Simulation summary

[r2SCAN+rVV10] one Al adatom on Stone-Wales-defective free-standing graphene, where it lands (remark: the spin state depends on the k-mesh): Al magnetic moment (Hirshfeld) = 0.03 Bohr magnetons, N↑ − N↓ = 0 Bohr magnetons